Simulation summary

Task: estimate the DFT-HSE06 result for trigonal Cd2AsCl(11-20) surface in P3m1, No. 156 (8.9 Å thick layer).
Answer: theoretical VBM–CBM gap 1.44 eV

Task: estimate the DFT-r2SCAN result for a (010) film of cobalt copper silicide CoCuSi2 (slab thickness of about 11 Å, surface indexed in the ordered cell).
Answer: theoretical VBM–CBM gap 0.00 eV

Task: estimate the PBEsol+D3 result for a sheet of Sb2S2BrI in Pmn21 (2 layers).
Answer: theoretical VBM–CBM gap 1.57 eV

Q: What does DFT-HSE06 give for cubic cadmium oxide CdO in F-43m, No. 216?
A: The theoretical VBM–CBM gap is 1.00 eV.
Measurements on CdO (rocksalt, Fm-3m) find a band gap of 0.84 eV (300 K, indirect).

Q: What does DFT-r2SCAN give for orthorhombic iron nickel boride Fe7NiB4 in Amm2, No. 38?
A: The theoretical VBM–CBM gap is 0.00 eV.

Q: What does PBE+D3(BJ) give for tetragonal Rb5H4Cl(001) surface in I4/mmm, No. 139 (9.3 Å thick layer)?
A: The theoretical VBM–CBM gap is 2.65 eV.

Task: estimate the DFT-r2SCAN result for SnGe4Si in P3m1.
Answer: theoretical VBM–CBM gap 0.00 eV

Task: estimate the DFT-HSE06 result for trigonal PbAs2O6(11-20) surface in P-31m, No. 162 (5.0 Å thick layer).
Answer: theoretical VBM–CBM gap 4.89 eV